Computed values

According to r2SCAN meta-GGA, TaNb₄Sn (space group C2/m) has a real part ε_1 of the complex permittivity for 633 nm light of 1.6 and an absorptive part ε_2 of the complex permittivity for 633 nm light of 25. At the r2SCAN+rVV10 level, La₆Ge₂Te₃Se (space group C2/m) shows a Drude plasma frequency of 3.08 eV, a Fermi velocity v_F (rms) of 5.58 ×10⁵ m/s, a ρλ of 29.9 ×10⁻¹⁶ Ω m², a minimum unscreened plasma frequency of 2.84 eV, a maximum plasma energy ħω_p of 3.21 eV and an electrical resistivity times electron mean free path (ρ·λ) for transport along the best axis of 27.6 ×10⁻¹⁶ Ω m².